DFT results

methylated a-SiO<sub>2</sub> representing SiOCH, with surface densities of 2.8 nm⁻² for Si-CH<sub>3</sub> and 1.4 nm⁻² for OH, MoCl5 adsorbed on a full inhibitor layer of butylphosphonic acid (bound by BuPO3H2 + OH* → PC4H10O3* + H2O; 0.7 per nm²), 1.45 nm² supercell
functional: HSE06-D3(BJ)//r2SCAN+rVV10
remark: not checked against measurements; one patch of a glass that a learned potential made; the slab may have a lower form
adsorption energy for molecular (undissociated) adsorption, negative if favorable: -1.51 eV

pristine TiN(100), MoCl5 adsorbed on a full inhibitor layer of hexanethiol (bound by HexSH → C6H13S* + ½ H2; 5.6 per nm²), 1.78 nm² supercell
functional: optB88-vdW//r2SCAN+rVV10
remark: not checked against measurements; the adsorbed precursor is ionized, so this holds only at about one per cell
adsorption energy for molecular (undissociated) adsorption, negative if favorable: -0.88 eV

a-Si<sub>3</sub>N<sub>4</sub> slab terminated by NH<sub>2</sub> (4.3 nm⁻²) and NH (4.3 nm⁻²), bis(cyclopentadienyl)dihydridomolybdenum adsorbed on a full inhibitor layer of acetylacetone (enol) (bound by Hacac + NH2* → C5H7O2* + NH3; 3.4 per nm²), less one molecule per cell,, 1.16 nm² supercell
functional: HSE06-D3(BJ)//r2SCAN+rVV10
remark: not checked against measurements; one patch of a glass that a learned potential made; the slab has a lower form
adsorption energy for molecular (undissociated) adsorption, negative if favorable: -0.77 eV

a-TiO<sub>2</sub> (4.1 OH/nm²), tricarbonyl(trimethylenemethane)ruthenium adsorbed on a full inhibitor layer of aniline (bound by aniline + OH* → C6H6N* + H2O; 2.7 per nm²), less one molecule per cell,, 1.46 nm² supercell
functional: r2SCAN+rVV10
remark: not checked against measurements; one patch of a glass that a learned potential made
adsorption energy for molecular (undissociated) adsorption, negative if favorable: -0.77 eV